Task: estimate the HSE06 on r2SCAN geometries result for a Ga atom (bonded to 5 O; 3.95 Å from the defect) at an O vacancy (charge 0; the missing O was bonded to 1 Ga and 2 Zn; nearest metals Zn at 1.8 Å, Zn at 2.4 Å, Ga at 3.5 Å, Zn at 3.6 Å and Zn at 3.6 Å) in amorphous InGaZnO4 (remark: such values missed their lab check; a learned potential made the glass; it may ionize in a larger cell; includes a lasting rearrangement of the glass; the sign means little, as η is near 1).
Answer: quadrupole coupling C_Q of ⁷¹Ga 14.7 MHz